Simulation summary

With TASK, we obtain for a Si dangling bond (backed by three N) with added S near the interface of SiO2 on Si3N4 (6.8 Å into the amorphous Si3N4 from interface 1) (remark: one site in one model; a lower structure may be missing; the passivant also bonds to other atoms; the same calculation in HSE06 missed its lab check) an E<sub>t</sub> − E<sub>v</sub> (+1/-1), a-Si<sub>3</sub>N<sub>4</sub> of 1.79 eV and an E<sub>t</sub> − E<sub>v</sub> (-1/-3), a-Si<sub>3</sub>N<sub>4</sub> of 2.47 eV.